Computed values

Within r²SCAN+D3(BJ), RaSrS2 in R-3m is found to have an εs of 11.7.
Within AM05, Cd2Zn3S4Te in R3m (on the lattice of Mg2Zn3S4Te) is found to have a calculated band-gap energy of 0.00 eV.